{"formula": "CrGe₂S₃", "sg": "Immm", "case": "-2.4% uniaxial deformation along [001]", "xc": "LDA", "net magnetic moment [μB/atom]": 0.67}
{"formula": "elemental manganese", "sg": "Im-3m", "measured": "Mn (α (A12), I-43m): ordered moment = 0.5 μB (for Mn, 24g2 site)", "xc": "GGA-PBEsol", "remark": "not the ground state", "density of states within about 0.2 eV of the Fermi level [states/eV per atom]": 2.069, "mean Fermi velocity [10⁵ m/s]": 2.666, "spin polarisation near the Fermi level [%]": 46.53, "largest spin moment on one atom [μB]": 0.754}